Calculated properties

alpha-gallium nitride, technetium-for-gallium substitution, charge +2, spin 1, about C3v symmetry, nucleus: Tc with 4 N at 1.90 to 1.92 Å, part of the defect and with the most spin | HSE06 (remark: transition-metal guests' couplings missed their lab check; the orbital term is left out, and may be large) | isotropic ⁹⁹Tc hyperfine coupling a -255 MHz | axial ⁹⁹Tc hyperfine coupling b (A∥ = a + 2b) 10.5 MHz
MgO (space group Fm-3m), Tc on Mg's site, charge +2, spin 3/2, about Oh symmetry, nucleus: Tc with 6 O at 2.02 Å, part of the defect and with the most spin | PBEsol on HSE06 geometries (remark: transition-metal guests' couplings missed their lab check; the orbital term is left out, and may be large) | isotropic ⁹⁹Tc hyperfine coupling a -233 MHz | axial ⁹⁹Tc hyperfine coupling b (A∥ = a + 2b) 0.00 MHz
wurtzite AlN (space group P63mc), Tc on Al's site, charge +2, spin 1, about C3v symmetry, nucleus: Tc with 4 N at 1.89 to 1.94 Å, part of the defect and with the most spin | PBEsol on HSE06 geometries (remark: transition-metal guests' couplings missed their lab check; the orbital term is left out, and may be large) | isotropic ⁹⁹Tc hyperfine coupling a -181 MHz | axial ⁹⁹Tc hyperfine coupling b (A∥ = a + 2b) 24.4 MHz
4H-carborundum (space group P6_3mc, No. 186), Tc_Si, 4H polytype, charge +1, spin 1, on the quasi-cubic site of Si, about C3v symmetry, nucleus: Tc with 4 C at 1.97 to 1.99 Å, part of the defect and with the most spin | DD-PBE0 on HSE06 geometries (remark: transition-metal guests' couplings missed their lab check; the orbital term is left out, and may be large) | isotropic ⁹⁹Tc hyperfine coupling a -210 MHz | axial ⁹⁹Tc hyperfine coupling b (A∥ = a + 2b) 9.29 MHz